Computed values

| formula | symmetry | system | method | remark | result |
|---|---|---|---|---|---|
| cadmium chloride (CdCl2) | R-3m | 2D slab, 5-layer | HSE06@PBE | - | ionization energy 8.9 eV |
| Rb2PdSSe | Imm2 | (100) surface, 7.4 Å film | DFT-PBEsol | - | surface energy 0.7 J/m² |
| LuPtSn | P31m | neutral Lu vacancy, 27-atom cell | HISS | - | density of states within about 0.4 eV of the Fermi level 0.348 states/eV per atom |
| CaMg6Zn6 | P6/mmm | - | TASK | - | density of states within about 0.4 eV of the Fermi level 0.273 states/eV per atom |
| Pt2CuIn4 | R-3m | Ag-for-Pt substitution, 1/8 substitution | DFT (LDA) | doubtful: it includes the strain energy of another functional's geometry | substitution energy 1.2 eV |
| LaGaSbBi | P21 | Ge-for-Bi substitution, 1/8 substitution | DFT-PBEsol | doubtful | substitution energy 0.4 eV |
| tetragonal zirconia | - | Sn-for-Zr substitution, 1/16 substitution | r2SCAN+D3(BJ)-ATM | - | substitution energy 6.0 eV |
| ordered Zr0.5Ti0.5FeIrAl | P-4m2 | neutral Ir vacancy, 32-atom simulation cell | r2SCAN+rVV10 | doubtful: a missing or small moment may come from starting with too little spin, or none | computed gap between filled and empty levels 0.000 eV |